DFT results

Q: What does r²SCAN with spin–orbit coupling give for valence-band holes in La4Se7S (space group P1, No. 1) (remark: The undoped crystal's own electrons and holes change the coefficient by 10 μV/K or more up to 10¹⁹ per cm³ at 600 K and up to 10¹⁹ at 900 K, and the second set's often at heavier doping and lower temperature too. Those values hang on the gap, and on giving electrons and holes the same relaxation time. r2SCAN usually makes a gap too narrow)?
A: The Seebeck coefficient at 900 K and a carrier concentration of 1e+18 cm⁻³ is 177 μV/K, the Seebeck coefficient at 900 K and a carrier concentration of 1e+19 cm⁻³ is 279 μV/K, the Seebeck coefficient at 900 K and a carrier concentration of 1e+20 cm⁻³ is 250 μV/K and the Seebeck coefficient at 900 K and a carrier concentration of 1e+21 cm⁻³ is 68 μV/K.

Q: What does r²SCAN with spin–orbit coupling give for n-type carriers in CsNaTiO3 (space group Cmcm, No. 63)?
A: The Seebeck coefficient at 900 K and a carrier concentration of 1e+18 cm⁻³ is -744 μV/K, the Seebeck coefficient at 900 K and a carrier concentration of 1e+19 cm⁻³ is -546 μV/K, the Seebeck coefficient at 900 K and a carrier concentration of 1e+20 cm⁻³ is -348 μV/K and the Seebeck coefficient at 900 K and a carrier concentration of 1e+21 cm⁻³ is -157 μV/K.

Task: estimate the HSE06 with spin–orbit coupling result for n-type carriers in Au3SbS3 (space group R3c, No. 161).
Answer: Seebeck coefficient at 900 K and a carrier concentration of 1e+18 cm⁻³ -672 μV/K, Seebeck coefficient at 900 K and a carrier concentration of 1e+19 cm⁻³ -474 μV/K, Seebeck coefficient at 900 K and a carrier concentration of 1e+20 cm⁻³ -278 μV/K and Seebeck coefficient at 900 K and a carrier concentration of 1e+21 cm⁻³ -105 μV/K

Task: estimate the HSE06 with spin–orbit coupling result for n-type carriers in Ag2SiTe3 (space group Cc, No. 9).
Answer: Seebeck coefficient at 900 K and a carrier concentration of 1e+18 cm⁻³ -504 μV/K, Seebeck coefficient at 900 K and a carrier concentration of 1e+19 cm⁻³ -329 μV/K, Seebeck coefficient at 900 K and a carrier concentration of 1e+20 cm⁻³ -199 μV/K and Seebeck coefficient at 900 K and a carrier concentration of 1e+21 cm⁻³ -85 μV/K

Q: What does r²SCAN with spin–orbit coupling give for electrons in Sr4V2O9 (space group P-3c1) (remark: The electrons are so heavy that they may hop rather than move in bands, which the calculation assumes)?
A: The Seebeck coefficient at 900 K and a carrier concentration of 1e+18 cm⁻³ is -863 μV/K, the Seebeck coefficient at 900 K and a carrier concentration of 1e+19 cm⁻³ is -664 μV/K, the Seebeck coefficient at 900 K and a carrier concentration of 1e+20 cm⁻³ is -466 μV/K and the Seebeck coefficient at 900 K and a carrier concentration of 1e+21 cm⁻³ is -268 μV/K.

Q: What does r²SCAN with spin–orbit coupling give for valence-band holes in rhenium nitride tetrachloride (space group I4, No. 79) (remark: The undoped crystal's own electrons and holes change the coefficient by 10 μV/K or more up to 10¹⁹ per cm³ at 900 K, and the second set's often at heavier doping and lower temperature too. Those values hang on the gap, and on giving electrons and holes the same relaxation time. r2SCAN usually makes a gap too narrow. HSE06 gives these bands a gap of 1.87 eV)?
A: The Seebeck coefficient at 900 K and a carrier concentration of 1e+18 cm⁻³ is 390 μV/K, the Seebeck coefficient at 900 K and a carrier concentration of 1e+19 cm⁻³ is 649 μV/K, the Seebeck coefficient at 900 K and a carrier concentration of 1e+20 cm⁻³ is 465 μV/K and the Seebeck coefficient at 900 K and a carrier concentration of 1e+21 cm⁻³ is 268 μV/K.

Task: estimate the r²SCAN with spin–orbit coupling result for n-type carriers in Cu2HgGeTe2S2 (space group Fmm2, No. 42) (remark: The undoped crystal's own electrons and holes change the coefficient by 10 μV/K or more up to 10¹⁹ per cm³ at 300 K, up to 10¹⁹ at 600 K and up to 10²⁰ at 900 K, and the second set's often at heavier doping and lower temperature too. Those values hang on the overlap, and on giving electrons and holes the same relaxation time. r2SCAN can close a real gap. HSE06 gives these bands a gap of 0.40 eV).
Answer: Seebeck coefficient at 900 K and a carrier concentration of 1e+18 cm⁻³ -29 μV/K, Seebeck coefficient at 900 K and a carrier concentration of 1e+19 cm⁻³ -37 μV/K and Seebeck coefficient at 900 K and a carrier concentration of 1e+20 cm⁻³ -86 μV/K

Q: What does HSE06 with spin–orbit coupling give for holes in MgTa2S4 (space group Imm2)?
A: The Seebeck coefficient at 900 K and a carrier concentration of 1e+18 cm⁻³ is -13 μV/K, the Seebeck coefficient at 900 K and a carrier concentration of 1e+19 cm⁻³ is 233 μV/K, the Seebeck coefficient at 900 K and a carrier concentration of 1e+20 cm⁻³ is 205 μV/K and the Seebeck coefficient at 900 K and a carrier concentration of 1e+21 cm⁻³ is 83 μV/K.

Task: estimate the r²SCAN with spin–orbit coupling result for n-type carriers in CaAgBi (space group P6_3mc, No. 186) (remark: The undoped crystal's own electrons and holes change the coefficient by 10 μV/K or more up to 10²⁰ per cm³ at 300 K, up to 10²⁰ at 600 K and up to 10²¹ at 900 K, and the second set's often at heavier doping and lower temperature too. Those values hang on the overlap, and on giving electrons and holes the same relaxation time. r2SCAN can close a real gap. HSE06 gives these bands no gap).
Answer: Seebeck coefficient at 900 K and a carrier concentration of 1e+18 cm⁻³ -71 μV/K, Seebeck coefficient at 900 K and a carrier concentration of 1e+19 cm⁻³ -75 μV/K, Seebeck coefficient at 900 K and a carrier concentration of 1e+20 cm⁻³ -106 μV/K and Seebeck coefficient at 900 K and a carrier concentration of 1e+21 cm⁻³ -121 μV/K

Q: What does r²SCAN with spin–orbit coupling give for electrons in Ba3MgSi2O8 (space group P-3)?
A: The Seebeck coefficient at 900 K and a carrier concentration of 1e+18 cm⁻³ is -712 μV/K, the Seebeck coefficient at 900 K and a carrier concentration of 1e+19 cm⁻³ is -514 μV/K, the Seebeck coefficient at 900 K and a carrier concentration of 1e+20 cm⁻³ is -316 μV/K and the Seebeck coefficient at 900 K and a carrier concentration of 1e+21 cm⁻³ is -126 μV/K.

Task: estimate the HSE06 with spin–orbit coupling result for electrons in LaAgO3 (space group Pbcm).
Answer: Seebeck coefficient at 900 K and a carrier concentration of 1e+18 cm⁻³ -824 μV/K, Seebeck coefficient at 900 K and a carrier concentration of 1e+19 cm⁻³ -625 μV/K, Seebeck coefficient at 900 K and a carrier concentration of 1e+20 cm⁻³ -427 μV/K and Seebeck coefficient at 900 K and a carrier concentration of 1e+21 cm⁻³ -234 μV/K

Q: What does HSE06 with spin–orbit coupling give for n-type carriers in BaYAgSe2S (space group Cmcm, No. 63)?
A: The Seebeck coefficient at 900 K and a carrier concentration of 1e+18 cm⁻³ is -579 μV/K, the Seebeck coefficient at 900 K and a carrier concentration of 1e+19 cm⁻³ is -382 μV/K, the Seebeck coefficient at 900 K and a carrier concentration of 1e+20 cm⁻³ is -195 μV/K and the Seebeck coefficient at 900 K and a carrier concentration of 1e+21 cm⁻³ is -64 μV/K.

Task: estimate the r²SCAN with spin–orbit coupling result for electrons in Ti2ReB2 (space group P4/mbm) (remark: The undoped crystal's own electrons and holes change the coefficient by 10 μV/K or more up to 10²¹ per cm³ at 300 K, up to 10²¹ at 600 K and up to 10²¹ at 900 K, and the second set's often at heavier doping and lower temperature too. Those values, of which some even have their sign reversed, hang on the overlap, and on giving electrons and holes the same relaxation time. r2SCAN can close a real gap. HSE06 gives these bands no gap).
Answer: Seebeck coefficient at 900 K and a carrier concentration of 1e+18 cm⁻³ 11 μV/K, Seebeck coefficient at 900 K and a carrier concentration of 1e+19 cm⁻³ 11 μV/K, Seebeck coefficient at 900 K and a carrier concentration of 1e+20 cm⁻³ 10 μV/K and Seebeck coefficient at 900 K and a carrier concentration of 1e+21 cm⁻³ 9 μV/K

Task: estimate the HSE06 with spin–orbit coupling result for electrons in Na3GaF6 (space group P21/c).
Answer: Seebeck coefficient at 900 K and a carrier concentration of 1e+18 cm⁻³ -562 μV/K, Seebeck coefficient at 900 K and a carrier concentration of 1e+19 cm⁻³ -365 μV/K and Seebeck coefficient at 900 K and a carrier concentration of 1e+20 cm⁻³ -179 μV/K

Q: What does r²SCAN with spin–orbit coupling give for holes in Ce(AsO4)F (space group Pnma)?
A: The Seebeck coefficient at 900 K and a carrier concentration of 1e+18 cm⁻³ is 804 μV/K, the Seebeck coefficient at 900 K and a carrier concentration of 1e+19 cm⁻³ is 606 μV/K, the Seebeck coefficient at 900 K and a carrier concentration of 1e+20 cm⁻³ is 408 μV/K and the Seebeck coefficient at 900 K and a carrier concentration of 1e+21 cm⁻³ is 218 μV/K.

Task: estimate the HSE06 with spin–orbit coupling result for valence-band holes in chalcopyrite Ga2AsP (space group I-42d, No. 122).
Answer: Seebeck coefficient at 900 K and a carrier concentration of 1e+18 cm⁻³ 647 μV/K, Seebeck coefficient at 900 K and a carrier concentration of 1e+19 cm⁻³ 450 μV/K, Seebeck coefficient at 900 K and a carrier concentration of 1e+20 cm⁻³ 261 μV/K and Seebeck coefficient at 900 K and a carrier concentration of 1e+21 cm⁻³ 110 μV/K

Task: estimate the r²SCAN with spin–orbit coupling result for valence-band holes in thoreaulite (SnTa2O6).
Answer: Seebeck coefficient at 900 K and a carrier concentration of 1e+18 cm⁻³ 693 μV/K, Seebeck coefficient at 900 K and a carrier concentration of 1e+19 cm⁻³ 495 μV/K, Seebeck coefficient at 900 K and a carrier concentration of 1e+20 cm⁻³ 298 μV/K and Seebeck coefficient at 900 K and a carrier concentration of 1e+21 cm⁻³ 113 μV/K

Q: What does r²SCAN with spin–orbit coupling give for n-type carriers in La4As2O4S5 (space group P1, No. 1)?
A: The Seebeck coefficient at 900 K and a carrier concentration of 1e+18 cm⁻³ is -750 μV/K, the Seebeck coefficient at 900 K and a carrier concentration of 1e+19 cm⁻³ is -551 μV/K, the Seebeck coefficient at 900 K and a carrier concentration of 1e+20 cm⁻³ is -353 μV/K and the Seebeck coefficient at 900 K and a carrier concentration of 1e+21 cm⁻³ is -152 μV/K.

Q: What does HSE06 with spin–orbit coupling give for n-type carriers in K2Ni3S4 (space group Fddd, No. 70)?
A: The Seebeck coefficient at 900 K and a carrier concentration of 1e+18 cm⁻³ is -763 μV/K, the Seebeck coefficient at 900 K and a carrier concentration of 1e+19 cm⁻³ is -564 μV/K, the Seebeck coefficient at 900 K and a carrier concentration of 1e+20 cm⁻³ is -366 μV/K and the Seebeck coefficient at 900 K and a carrier concentration of 1e+21 cm⁻³ is -167 μV/K.

Q: What does r²SCAN with spin–orbit coupling give for n-type carriers in SnICl (space group Pnma, No. 62)?
A: The Seebeck coefficient at 900 K and a carrier concentration of 1e+18 cm⁻³ is -675 μV/K, the Seebeck coefficient at 900 K and a carrier concentration of 1e+19 cm⁻³ is -477 μV/K, the Seebeck coefficient at 900 K and a carrier concentration of 1e+20 cm⁻³ is -283 μV/K and the Seebeck coefficient at 900 K and a carrier concentration of 1e+21 cm⁻³ is -114 μV/K.

Q: What does HSE06 with spin–orbit coupling give for n-type carriers in germanium(II) selenide (space group R-3m, No. 166)?
A: The Seebeck coefficient at 900 K and a carrier concentration of 1e+18 cm⁻³ is -97 μV/K, the Seebeck coefficient at 900 K and a carrier concentration of 1e+19 cm⁻³ is -142 μV/K, the Seebeck coefficient at 900 K and a carrier concentration of 1e+20 cm⁻³ is -226 μV/K and the Seebeck coefficient at 900 K and a carrier concentration of 1e+21 cm⁻³ is -103 μV/K.

Task: estimate the r²SCAN with spin–orbit coupling result for valence-band holes in orthorhombic thallium monobromide.
Answer: Seebeck coefficient at 900 K and a carrier concentration of 1e+18 cm⁻³ 651 μV/K, Seebeck coefficient at 900 K and a carrier concentration of 1e+19 cm⁻³ 454 μV/K, Seebeck coefficient at 900 K and a carrier concentration of 1e+20 cm⁻³ 267 μV/K and Seebeck coefficient at 900 K and a carrier concentration of 1e+21 cm⁻³ 132 μV/K

Task: estimate the r²SCAN with spin–orbit coupling result for electrons in BaHI (space group P4/nmm).
Answer: Seebeck coefficient at 900 K and a carrier concentration of 1e+18 cm⁻³ -552 μV/K, Seebeck coefficient at 900 K and a carrier concentration of 1e+19 cm⁻³ -355 μV/K and Seebeck coefficient at 900 K and a carrier concentration of 1e+20 cm⁻³ -172 μV/K

Q: What does HSE06 with spin–orbit coupling give for n-type carriers in OsSbSe (space group P2_1/c, No. 14)?
A: The Seebeck coefficient at 900 K and a carrier concentration of 1e+18 cm⁻³ is -819 μV/K, the Seebeck coefficient at 900 K and a carrier concentration of 1e+19 cm⁻³ is -622 μV/K, the Seebeck coefficient at 900 K and a carrier concentration of 1e+20 cm⁻³ is -424 μV/K and the Seebeck coefficient at 900 K and a carrier concentration of 1e+21 cm⁻³ is -226 μV/K.